First-principles data

rev-vdW-DF2 gives atomic hydrogen on the silicon-terminated (112) face of tetragonal MoSi2 precovered with iodine at 5.6 atoms/nm² (1.24 nm² surface supercell) (remark: the surface itself rearranges; the search may have missed a lower arrangement of the layer) a net Bader charge on the adsorbate of -0.42 e, a work function change on adsorption of -0.05 eV and a highest harmonic wavenumber of the adsorbate of 1588 cm-1. LAK on r2SCAN geometries predicts that an O atom (bonded to 3 In and 1 Ga; 3.03 Å from the defect) at an O vacancy holding two H (charge 0; as two H on metals; the missing O was bonded to 2 In and 2 Ga; nearest metals Ga at 1.8 Å, In at 2.3 Å, Ga at 2.5 Å, In at 2.6 Å and Ga at 3.5 Å) in indium gallium oxide (amorphous, 3 In per 1 Ga) (remark: such values missed their lab check; a learned potential made the glass) has a quadrupole coupling C_Q of ¹⁷O of 3.12 MHz. r2SCAN+rVV10 predicts that the band of the bend of OH bonded to Si (mixed with the motion of the slab's own bonds; the lower in wavenumber of 2 such; one mode per cell) at the reacting site before the step O-H* + SiCl4 → O-SiCl3* + HCl on a-SiO2 surface at a coverage of 4.1 OH/nm² (1.5 nm² supercell) (remark: such values missed their lab check in r2SCAN+rVV10; one small patch, and a learned potential made the glass; less sure, as it couples to atoms that were held) has a harmonic wavenumber of 830 cm-1. RPBE on rescaled r2SCAN geometries gives S trapped at a vacancy of Ni in Ni2Si (space group Pnma) (the lowest of the inequivalent Ni sites) (remark: not checked against measurements; the small cell strains the interstitial, raising its energy; includes the vacancy's move to another kind of site) a log10 of the vacancies per host atom needed to trap half of the S (100 °C) of -27.2, a log10 of the vacancies per host atom needed to trap half of the S (400 °C) of -15.3 and a log10 of the vacancies per host atom needed to trap half of the S (800 °C) of -9.7. HSE06 gives V_O near the interface of SiO2 on Si0.5Ge0.5(001), Si0.5Ge0.5 lattice-matched in plane to Si (2.0 Å into the amorphous SiO2 from interface 1, total charge +1, reaction: among the atoms of Si-H-Si, a step that breaks Si-H and forms Si-Si and O-H) (remark: one path at one site in one model; a more direct path may be much lower; the products have a lower arrangement; not checked against measurements) a reverse barrier of 1.73 eV. r2SCAN+rVV10 with HSE06 band edges gives the point defect F_i in CdTe (remark: a lower state may be missing; spin-orbit coupling matters here, and is left out) a transition level above valence band (+1/-1) of 0.14 eV and a transition level below conduction band (+1/-1) of 1.44 eV. r2SCAN+rVV10 predicts that one Co adatom at the A step of Mg(0001), the step with a square microfacet (remark: the adatom is metastable, as it's lower once it enters or rearranges the surface) has an energy at the step's foot relative to the terrace of -0.887 eV. r2SCAN+rVV10 gives OH adsorbed on bare ZrN(100) (coverage 0.73 per nm², intact) (remark: the program warned about an electronic state) a shortest bond from adsorbate O to surface Zr of 1.99 Å and a largest change in O-H bond length on adsorption of -0.018 Å. HSE06-D3(BJ)//r2SCAN+rVV10 gives the ligand transfer F* + In(CH3)3 → CH3* + InF(CH3)2, which hands CH3 to a top Zr atom (originally bonded to 5 F and 3 O) on surface-fluorinated monoclinic ZrO2(-111) (F coverage: 18.0 atoms/nm²) (surface unit cell of 1.33 nm²) (remark: r2SCAN+rVV10 missed its lab check on barriers; a lower path may exist; a more strongly bound state lies off this path; the starting site has a lower form; the surface is metastable, as it has a lower form) an overall barrier (largest rise from any state to a later one, desorption included) of 1.65 eV. HSE06 (partly with r2SCAN force constants) + T-matrix and Boltzmann transport gives Zr on Al's site in wurtzite AlN (space group P63mc) (charge -1, 2 unpaired electrons, no free-carrier scattering, averaged over directions) (remark: the same calculation in r2SCAN missed its lab check on dopants that give free carriers; the defect's scattering is probably a little low; leaves out scattering by the defect's spin or reorientation; from a small supercell, whose images affect the defect strongly) a threshold defect concentration (lowering the lattice thermal conductivity at 300 K by 10%) of 2.1e+18 cm⁻³ and a threshold defect concentration (lowering the lattice thermal conductivity at 300 K by 50%) of 3.7e+19 cm⁻³. r2SCAN gives an O atom (bonded to 3 In and 1 Zn; 3.69 Å from the defect) at an O vacancy (charge +2; the missing O was bonded to 2 In and 1 Zn; nearest metals Zn at 2.2 Å, In at 2.3 Å, In at 2.4 Å, Zn at 2.7 Å and In at 3.0 Å) in amorphous In-Ga-Zn oxide (In:Ga:Zn = 3:1:2) (remark: not checked against measurements; a learned potential made the glass; includes a lasting rearrangement of the glass; without the cell's charged background, about 0.2 eV higher per unit of positive charge; with the core hole its sign may differ) an initial-state O 1s binding-energy shift (relative to its element's mean in the defect-free film) of -0.01 eV and an initial-state O 1s binding-energy shift (relative to the same atom without the defect) of 0.20 eV. HSE06 gives the point defect Fe_i in CdI2-type HfS2 (remark: a lower state may be missing; a further charge may be stable; this method missed its lab check) a highest stable charge of 2 e and a lowest stable charge of 0.00 e.